{"compound": "Cs4OBrI", "space_group": "I4mm", "method": "DFT-PBEsol", "CBM effective mass [m_e]": 0.37}
{"compound": "Li4AuI2Cl", "space_group": "P2/m", "method": "DFT-r2SCAN", "CBM effective mass [m_e]": 0.29}
{"compound": "Tl2SnMg2Te4 (thallium tin magnesium telluride)", "space_group": "C2/m", "method": "HISS+SOC", "remark": "doubtful", "CBM effective mass [m_e]": 0.54}
{"compound": "CaH4Se2Br2", "space_group": "C2/m", "method": "TASK", "CBM effective mass [m_e]": 0.97}
{"compound": "Na2LiBrI2", "space_group": "Cmcm", "method": "DFT-PBEsol", "CBM effective mass [m_e]": 0.29}
{"compound": "BeCu2I4", "space_group": "I-42m", "method": "TM", "CBM effective mass [m_e]": 0.28}
{"compound": "Rb2NaAgTiS4", "space_group": "C222", "method": "DFT-r2SCAN", "CBM effective mass [m_e]": 1.48}
{"compound": "ordered Si0.25Ge0.75N", "space_group": "Pm", "method": "DFT-r2SCAN", "CBM effective mass [m_e]": 0.44}